First-principles data

| crystal | symmetry | system | theory | remark | result |
|---|---|---|---|---|---|
| NbSi2C3 | I-4m2 | - | MS-B86bl | - | density of states within about 0.2 eV of the Fermi level 0.446 states/eV per atom |
| Ti2PtRe | P4/mmm | - | PBEsol | - | density of states within about 0.2 eV of the Fermi level 0.626 states/eV per atom; mean Fermi velocity 4.052 10⁵ m/s; Drude plasma energy (mean over directions) 4.707 eV; Drude plasma energy (in the basal plane) 4.300 eV; Drude plasma energy (along c) 5.431 eV; resistivity times mean free path, ρλ (mean over directions) 10.52 10⁻¹⁶ Ω m² |
| TiRhCu | C2/c | - | HISS | without LO-TO splitting | highest zone-center phonon frequency 288 cm-1 |
| PbSi3CGe3 | Pmm2, #25 | (100) in-plane biaxial strain of +3.6% | HSE06 | - | energy relative to the unstrained cell 31.12 meV/atom; mean in-plane stress, positive in tension 6.418 GPa |
| HfZr2TiO8 | P-42m | +1% biaxial strain in the (100) plane | GW (G0W0@r²SCAN) | - | computed band gap 5.32 eV |
| HgSc2Se2Te2 | C2 | +1.5% biaxial strain in the (001) plane | PBEsol | - | volume 32.1 Å³/atom |
| PbCuCs2F6 | Fm-3m, #225 | in the Cs2AgPbF6 lattice | TM | doubtful: the cell isn't fully relaxed | net magnetic moment 0.10 μB/atom |
| SnCuSc | P63mc, #186 | - | PET-MAD-S 1.6 (machine-learned potential) | - | formation energy -0.59 eV/atom |